Simulation summary

orthorhombic BaB4O7 (barium tetraborate) [#31] was studied in r²SCAN, where its bulk modulus equals 169 GPa.
Within r²SCAN, cubic PtBe [#198] is found to have a bulk modulus of 207 GPa.
Within r2SCAN+U, rhombohedral CaMg2VO4 [#166] is found to have a bulk modulus of 154 GPa.
Within r²SCAN, Pt2TeO6 [P31m] is found to have a bulk modulus of 68 GPa.
Ca3Bi2O [Cmcm] was studied in r2SCAN+rVV10, where its bulk modulus equals 46 GPa.
Mn2TiO6 [Pmn21] was studied in r²SCAN, where its bulk modulus equals 180 GPa.
Within r²SCAN, hexagonal TaMn2GeC2 [#194] is found to have a bulk modulus of 134 GPa.
monoclinic CuFeInO4 [#10] was studied in r2SCAN+U+rVV10, where its bulk modulus equals 176 GPa.